At the hybrid DFT (HSE06) level, Ba4Ge2N4Br2ICl (space group P1) shows a formation energy of -1.17 eV atom⁻¹.